First-principles data

CaAl2HfO6 (space group R32), at 7.5 GPa
functional: r2SCAN meta-GGA
V/N: 9.4 Å^3/atom

Au2GeO2 (space group C2/c, #15)
functional: GGA-PBEsol
calculated band gap Eg: 0.79 eV

TaNb2N3 (space group R32), -3% biaxial strain in the (0001) plane
functional: PET-MAD-S 1.6 (machine-learned potential)
V/N: 10.3 Å^3/atom

Zn3Cd4SeTe6 (space group R3m, #160)
functional: GGA-PBE
V/N: 32.5 Å^3/atom